First-principles data

## Na8BaSr3 (P3m1)
r2SCAN meta-GGA results
nearest neighbours (Na–Na): 3.53 Å
nearest neighbours (Na–Sr): 4.14 Å
nearest neighbours (Na–Ba): 4.25 Å

## CsK3Na2As2 (P3m1, #156)
r²SCAN+rVV10 results
nearest neighbours (Na–As): 3.07 Å
nearest neighbours (K–As): 3.45 Å
nearest neighbours (K–Na): 3.46 Å
nearest neighbours (K–K): 3.47 Å
nearest neighbours (Cs–K): 3.65 Å

## CaCoTa2N4 (Cmcm)
r2SCAN meta-GGA results
nearest neighbours (Co–N): 1.91 Å
nearest neighbours (Ta–N): 2.05 Å
nearest neighbours (Ca–N): 2.34 Å

## Y2ScCBi (P4/mmm, #123)
r2SCAN meta-GGA results
nearest neighbours (Sc–C): 2.29 Å
nearest neighbours (Y–C): 2.46 Å
nearest neighbours (Y–Bi): 3.36 Å

## Mg3PtZn (Pmmn)
r2SCAN meta-GGA results
nearest neighbours (Pt–Zn): 2.50 Å
nearest neighbours (Mg–Pt): 2.63 Å

## K2Pr2IrO7 (R-3c, #167)
r2SCAN meta-GGA results
nearest neighbours (Ir–O): 1.93 Å
nearest neighbours (Pr–O): 2.27 Å
nearest neighbours (K–O): 2.68 Å

## La3Ni3Ga2 (Cmcm)
r2SCAN meta-GGA results
nearest neighbours (Ni–Ga): 2.52 Å
nearest neighbours (La–Ni): 2.85 Å

## SrCu3Zn (Imma, #74)
r2SCAN meta-GGA results
nearest neighbours (Cu–Cu): 2.43 Å
nearest neighbours (Cu–Zn): 2.45 Å
nearest neighbours (Sr–Cu): 3.13 Å

## TaFeRh6 (P4/mmm)
r2SCAN meta-GGA results
nearest neighbours (Rh–Rh): 2.68 Å
nearest neighbours (Fe–Rh): 2.69 Å
nearest neighbours (Ta–Rh): 2.71 Å

## PaTiO4 (P2/c, #13)
r2SCAN meta-GGA results
nearest neighbours (Ti–O): 1.94 Å
nearest neighbours (Pa–O): 2.24 Å

## RbK2AsBr6 (R3, #146)
r²SCAN+rVV10 results
nearest neighbours (As–Br): 2.64 Å
nearest neighbours (K–Br): 3.22 Å
nearest neighbours (Rb–Br): 3.26 Å

## ZrTaIr6 (P4/mmm)
r2SCAN meta-GGA results
nearest neighbours (Ir–Ir): 2.72 Å
nearest neighbours (Ta–Ir): 2.75 Å
nearest neighbours (Zr–Ir): 2.78 Å